{"formula": "rhombohedral germanium monotelluride", "sg": "R3̄m", "lab value": "GeTe (R3m): formation enthalpy = -33.5 kJ/mol, cohesive energy = 3.05 eV per atom (heats of formation)", "xc": "the RPA on formation and cohesion (on r²SCAN's orbitals)", "random-phase-approximation (RPA) formation energy [eV per atom]": -0.03, "cohesive energy E_coh from ACFDT-RPA [eV per atom]": 3.07}